low-density a-InGaZnO4 model with ρ = 5.53 g·cm⁻³, Zn atom (bonded to 4 O; 2.38 Å from the defect) at an O vacancy holding two H (charge +2; as one H on metal and a hydroxyl; the missing O was bonded to 1 In and 2 Ga; nearest metals Ga at 1.7 Å, In at 2.2 Å, Ga at 2.5 Å, Zn at 3.0 Å and Ga at 3.5 Å); DFT (r2SCAN) (remark: such values missed their lab check; a learned potential made the glass); QCC C_Q for Zn-67 29.3 MHz; asymmetry parameter η of the electric field gradient tensor 0.58